Calculated properties

Na₂La₂Zr₃O₁₀ in I4/mmm, at 2 gigapascals / PBEsol / lattice constant a: 4.011 angstrom / c-axis length: 29.98 angstrom / density: 5.215 g/cm^3 / mean nearest-neighbour distance: 2.094 angstrom / average first-shell bond length around the Zr site: 2.035 angstrom
V5Fe4Zn3O16 in P-4m2 / PBE+U / maximum site-projected spin moment: 4.200 Bohr magnetons
NbZrTaS₆ in P3m1 / r2SCAN / electronic DOS in a window of about ±0.2 eV centered on the Fermi energy: 0.265 states/eV per atom
WMoN₂ in Pmm2, -1% axial strain in the [001] direction / PBE / maximum distance from W to its first-shell neighbors: 2.199 angstrom / mean strain normal to the load axis: 0.228 %
Sn₂S₃Se, free-standing 2D crystal, under an in-plane biaxial strain of +1% / PBEsol / calculated VBM–CBM gap: 1.08 eV
cubic strontium titanate / GW (G0W0 from PBEsol) / calculated lowest direct bandgap: 3.633 eV [measured: smallest direct gap = 3.75 eV (cubic perovskite, Γ-Γ)]
InTe (indium monotelluride), free-standing 2D crystal / PBEsol / calculated lowest direct bandgap: 1.730 eV
WMo₂N₃ in P6₃/mmc, -2.4% biaxial strain parallel to (0001), zero out-of-plane strain / PBEsol / electronic DOS in a window of about ±0.4 eV centered on the Fermi energy: 0.438 states/eV per atom / E_strained − E_unstrained: 33.75 meV atom⁻¹ / average of the two in-plane principal stresses (tension taken as positive): -23.69 GPa